a free-standing (111) film of 5 cation layers cut from polar orthorhombic (Pca21) HfO2, polar axis c, at +3% biaxial strain, bare by one-shot HSE06 on r²SCAN+rVV10 orbitals and geometries (remark: this method missed its lab check; the k-mesh can miss a band edge) -> ionisation energy (from the bulk band edge, polarization's positive face) 7.48 eV, ionisation energy (from the bulk band edge, polarization's negative face) 8.29 eV
free-standing (111) slab of polar orthorhombic (Pca21) Hf$_{0.5}$Zr$_{0.5}$O$_{2}$ with 3 cation layers, polar axis c, Hf and Zr in alternate planes, in-plane lattice relaxed, with areas as cut, bare by one-shot HSE06 on r²SCAN+rVV10 orbitals and geometries (remark: this method missed its lab check; the k-mesh can miss a band edge) -> ionisation energy (from the bulk band edge, polarization's positive face) 7.42 eV, ionisation energy (from the bulk band edge, polarization's negative face) 8.62 eV
unsupported (101) nanosheet comprising 8 cationic layers of t-ZrO$_{2}$ (P42/nmc), indexed with a = 3.6 Å, b = 3.6 Å, c = 5.2 Å, no adsorbates by r²SCAN+rVV10 (remark: not checked against measurements; the k-mesh can miss a band edge) -> ionisation energy (mean of both faces) 7.14 eV, electron affinity (mean of both faces) 2.94 eV, theoretical band gap (counting any surface states) 4.20 eV